DFT results

AuInTe₂ (gold indium telluride) [Pccm], two-dimensional crystal, 4L | HSE06+D3 | cleavage energy: 0.26 J/m²
intermetallic YSc₂Zn [P4/mmm], Mg atom occupying a Zn lattice site, site fraction 1/8 | SG4 | density of states within about 0.4 eV of the Fermi level: 1.312 states/eV per atom
intermetallic Nb₆WRh [Pm-3], Mo atom occupying a W lattice site, site fraction 1/4 | mBEEF (remark: doubtful: it includes the strain energy of another functional's geometry) | substitution energy: -0.02 eV
Yb2Pd2In [P4/mbm] | r2SCAN+SOC (remark: doubtful: the average over energy may be far from the value at the Fermi level itself, and can even change the other way) | density of states within about 0.4 eV of the Fermi level: 3.923 states/eV per atom
KBaSb (potassium barium antimonide) [F-43m], Si atom occupying a Sb lattice site, site fraction 1/8 | r2SCAN | substitution energy: 3.16 eV
TiPt₄Se₈Te₂ [P3m1] | TASK | density of states within about 0.4 eV of the Fermi level: 0.250 states/eV per atom | spin polarisation near the Fermi level: 19.66 % | largest spin moment on one atom: 0.151 μB
MgTi2Mo [P4/mmm], (110) surface, 4.5 Å film | r2SCAN | mean distance to the nearest neighbour: 2.586 Å | distance between the film's outermost nuclei: 2.406 Å | shortest distance between two atoms: 2.468 Å
intermetallic Mg₅AgZn₂ [Fmmm], neutral O in an interstitial position, 32-atom supercell, elemental reference states | MACE-MPA-0 (machine-learned potential) | formation energy: -3.92 eV
Sc4Ir2Si [R-3m], (10-11) surface, 15.4 Å film | r2SCAN+SOC | computed band gap: 0.00 eV
Ba4SrAu [P21/m] | BLYP+D3(BJ) | computed band gap: 0.00 eV
intermetallic Cr₃Pt₂Au₃ [Cmmm] | PET-OMat-S (machine-learned potential) (remark: not the ground state) | formation energy: 0.03 eV per atom
Sr₂GeSe₄ [Ama2], Bi atom occupying a Se lattice site (3-fold site), site fraction 1/16 | vdW-DF2 | net spin moment of the cell: 1 μB | largest spin moment on one atom: 0.589 μB